When gaseous Al(C2H5)2Br is calculated with ωB97X-D3(BJ), the permanent electric dipole moment (μ) is 2.27 D.
When the reaction O-H* + HfCp(NMe2)3 → O-Hf(C5H5)(NMe2)2* + HNMe2 (HfCp(NMe2)3 = (cyclopentadienyl)tris(dimethylamido)hafnium) at a full inhibitor layer of bis(dimethylamino)dimethylsilane (bound by SiMe2(NMe2)2 + H* → SiC4H12N* + C2H7N; 2.1 per nm²) on a-SiO2 with a surface OH coverage of 4.1 per nm² (1.45 nm² supercell, gas pressure 10 Pa) is calculated with transition-state theory on rev-vdW-DF2//r2SCAN+rVV10 (remark: not checked against measurements; an unconfirmed saddle; one patch of a glass that a learned potential made; the slab has a lower form; with estimated vibrations), the Arrhenius activation energy referenced to the adsorbed state at 250 °C is 0.84 eV, the log10 k_fwd (k_fwd in s⁻¹, adsorbed reactant) at 250 °C is 1.7 and the log10 of the reaction probability per impingement at T = 250 °C is -11.5.
When La/Na co-substituted Sr3Ti2O7 (Ruddlesden-Popper phase, 2 La and 2 Na replacing Sr in 2 f.u.) (lowest arrangement found, stress-free, space group Cc, the ideal Ruddlesden-Popper cell's axes a ≤ b) is calculated with LDA (remark: the same calculation in PBEsol on the r2SCAN+rVV10 structure missed its lab check), the ion-clamped dielectric constant in the a direction is 5.40, the electronic dielectric constant ε_∞ along b is 5.40 and the ε_∞ along c is 4.80.
When N-doped amorphous In-Zn-O (one N_O, In:Zn = 1:2) (4-fold O site, pre-defect distances 1.96/2.03 Å to Zn and 2.06/2.46 Å to In) is calculated with HSE06 (remark: a learned potential made the glass; not checked against measurements, and a related check on crystals missed; the RPA puts such levels lower in energy; one site in one model), the E_CBM - E(+1/−1) is 0.55 eV.
We ran RPBE//rev-vdW-DF2 on the (111) surface of ZrSi2 (Cmcm) (outer planes as cut: Si/Zr/Zr/Si at depths of 0.0/0.1/0.9/1.0 Å, axes: 3.7 × 14.8 × 3.7 Å) (remark: not checked against measurements) and found that its surface energy γ (at mid-range chemical potentials) is 1.49 J/m2.
We ran DD-PBE0 on interstitial H in non-crystalline Ga-Zn oxide of metal ratio Ga:Zn = 1:2 (156-atom cell, configuration 1) (remark: a learned potential made the glass; not checked against measurements) and found that its E_CBM − ε(+1/-1) for the lowest-energy site at each q (hydride only at q = -1) is 0.24 eV and its defect level +1/-1 below E_C (positive = below the CBM), with each charge state at its minimum-energy site is 0.24 eV.
When the gas-phase dissociative electron attachment e⁻ + TiCpMe2 → TiCpMe⁻ + CH3 is calculated with PBE0-D3(BJ)//ωB97X-D3(BJ) (remark: not checked against measurements; a ground state's spin is unsure), the 0 K thermochemical threshold energy is 2.10 eV.
When an O atom (bonded to 2 Al at 1.75 to 1.83 Å and 1 Mo at 2.17 Å; bonded to the added Mo; 3.7 Å into the amorphous Al2O3 from the electrode's outer plane) at Mo on Al's site (1.9 Å into the amorphous Al2O3 from the electrode's outer plane) in a stack of amorphous Al2O3 between Mo(110) electrodes with 6.2 more O per nm² is calculated with r2SCAN ΔSCF (remark: atoms' shifts narrowly missed their lab check; one small model of the interface; the stack has a lower, rebuilt form; includes a wider rearrangement of the stack; the oxide's binding energies are probably too high), the O 1s binding energy relative to the Fermi level, calibrated to one measured line is 530.65 eV.
When C on N's site next to Ti on Al's site in wurtzite AlN (P63mc) (in its lowest form at each charge) is calculated with HSE06 (remark: not checked against measurements), the relaxation volume in charge state 0 is 5.8 Å^3, the dE_f/dε for biaxial strain in the (001) plane, tension positive, q = 0 is -178 meV/% and the formation energy change per unit tensile strain under [100] uniaxial stress, defect charge 0 is -63 meV/%.
We ran LAK on r2SCAN geometries on an O atom (bonded to 1 Ga and 3 Zn; 3.15 Å from the defect) at interstitial H (charge +1; as a hydroxyl; nearest metals Ga at 2.3 Å, Zn at 2.6 Å, Ga at 2.7 Å, Zn at 2.9 Å and Zn at 3.1 Å) in Ga-Zn-O in the amorphous phase (Ga:Zn at. ratio 1:5) (remark: such values missed their lab check; a learned potential made the glass) and found that its C_Q(¹⁷O) is 2.14 MHz.
We ran RPBE//r2SCAN+rVV10 on the reaction BuPO3H2 → O2P(OH)Bu* + H* (by O-H scission, on the surface's metal atoms; BuPO3H2 = butylphosphonic acid) on bare cubic TaN(100), distorted (in-plane cell area 1.54 nm²) (remark: r2SCAN+rVV10 missed its lab check on barriers; a structure isn't fully relaxed; its electronic state is in doubt; the adsorbed molecule has all but reacted; the ideal slab's distortion is peculiar to this cell) and found that its activation barrier from the adsorbed state is 1.15 eV.
We ran RPBE on the cobalt (10-10) surface and found that its d-band center of surface-layer Co relative to the Fermi level is -1.37 eV.